First-principles data

compound	space group	system	theory	remark	surface energy σ [J/m^2]
Al3GaP2As2	#156	(11-20) facet, film thickness 7.9 Å	PET-MAD-S 1.6 (machine-learned potential)	-	0.8
ZnMn2Zr3	#123	(110) facet, film thickness 6.8 Å	r2SCAN meta-GGA	doubtful: it includes the strain energy of another functional's geometry	1.5
InAu4	#87	(100) facet, film thickness 9.9 Å	r2SCAN+D3(BJ)	-	1.2
Y3Ag2Al	P-3m1	(10-10) surface, 13.1 Å film	r2SCAN meta-GGA	-	1.2
SrMg2In6	Immm	(100) surface, 4.4 Å film	HSE06 hybrid DFT	doubtful: it includes the strain energy of another functional's geometry	0.6
AuYCaGe	#216	(110) facet, film thickness 10.1 Å	r2SCAN meta-GGA	-	0.8
Pd4Cu3Al2	P-3m1	(11-20) surface, 8.4 Å film	DFT (PBEsol)	-	1.7
PdSrBa2	#71	(010) facet, film thickness 12.1 Å	rev-vdW-DF2	doubtful: it includes the strain energy of another functional's geometry	0.4
Sn4PSe3	#139	(100) facet, film thickness 8.7 Å	DFT (PBEsol)	-	0.3
TaGe	#198	(001) facet, film thickness 5.1 Å	HSE12	doubtful: it includes the strain energy of another functional's geometry	2.1
MgZrZn2	Fm-3m	(110) surface, 6.9 Å film	GAM	doubtful: it includes the strain energy of another functional's geometry	1.5
Cr8V	#139	(100) facet, film thickness 17.0 Å	MACE-MPA-0 (machine-learned potential)	-	3.6